Simulation summary

Within RPBE, diffusion of the interstitial B along the Σ5 (310)[001] symmetric tilt grain boundary in fluorite CoSi2 (remark: not checked against measurements; the defect's lowest form includes an antisite, and might come apart; some host atoms leave their sites in the lowest form) is found to have a segregation energy referenced to the identical defect in bulk CoSi2 (negative values favor segregation) of -1.03 eV.